{"formula": "FeMn", "sg": "Pmma, orthorhombic", "xc": "r2SCAN meta-GGA", "wavelength of the reflectance dip [nm]": 690, "dip reflectivity R_dip [%]": 51}
{"formula": "AgNa3Ge", "sg": "Cmcm, orthorhombic", "xc": "r2SCAN meta-GGA", "wavelength of the reflectance dip [nm]": 550, "dip reflectivity R_dip [%]": 49}
{"formula": "NiNbTi", "sg": "Ima2, orthorhombic", "xc": "r2SCAN meta-GGA", "wavelength of the reflectance dip [nm]": 390, "dip reflectivity R_dip [%]": 53}
{"formula": "Nb6Mo2Ga", "sg": "P-3m1", "xc": "r2SCAN meta-GGA", "wavelength of the reflectance dip [nm]": 470, "dip reflectivity R_dip [%]": 54}